Gd2ZrO5 (001) surface [Cmcm, no. 63], thickness t = 5.4 Å
functional: DFT-r2SCAN
E_vac − E_CBM: 1.26 eV

TlHClBr (010) surface [Cm, no. 8], thickness t = 10.0 Å
functional: HISS
E_vac − E_CBM: 2.15 eV

double perovskite Sc2MnNiO6 (010) surface, thickness t = 8.0 Å
functional: DFT-HSE06
remark: not the ground state
E_vac − E_CBM: 4.35 eV

dicesium plutonyl tetrachloride (001) surface [C2/m, no. 12], thickness t = 11.8 Å
functional: HSEsol
E_vac − E_CBM: 4.79 eV

scandium sesquiselenide (001) surface [Fddd, no. 70], thickness t = 17.1 Å
functional: DFT-HSE06
E_vac − E_CBM: 4.07 eV

BeTlBr3 [C2/m], (001) surface, 10.8 Å film
functional: DFT-HSE06
E_vac − E_CBM: 2.59 eV

RbNa5As2 (010) surface [Immm, no. 71], thickness t = 13.4 Å
functional: DFT-PBEsol
E_vac − E_CBM: 2.52 eV

Pb4SnS5 (100) surface [I4/m, no. 87], thickness t = 18.6 Å
functional: DFT-HSE06
remark: doubtful: the cells may differ in a second way, such as a distortion that only some of them made, so their differences needn't come from the stated change
E_vac − E_CBM: 3.35 eV

CaMnF6 [C2/m], (100) surface, 3.9 Å film
functional: DFT-r2SCAN
E_vac − E_CBM: 5.71 eV

Ga3Al2P5 (100) surface [Imm2, no. 44], thickness t = 7.7 Å
functional: DFT-HSE06
E_vac − E_CBM: 3.98 eV

CsReF6 (11-20) surface [R-3, no. 148], thickness t = 4.0 Å
functional: DFT-HSE06
E_vac − E_CBM: 5.01 eV

RaPo (110) surface [Fm-3m, no. 225], thickness t = 12.9 Å
functional: HSE12
E_vac − E_CBM: 2.52 eV

Mg3SeTe2 (010) surface [Cc, no. 9], thickness t = 6.7 Å
functional: WC
E_vac − E_CBM: 3.01 eV

Rb3RhH6 (110) surface [Fm-3m, no. 225], thickness t = 12.2 Å
functional: r²SCAN+rVV10
E_vac − E_CBM: 1.20 eV

ZrSn2S6 [P-31m, no. 162], 2D form, layer number N = 1
functional: HSE06+D3
E_vac − E_CBM: 5.65 eV

HgZn4STe4 (11-20) surface [R3m, no. 160], thickness t = 8.5 Å
functional: HISS+SOC
E_vac − E_CBM: 3.46 eV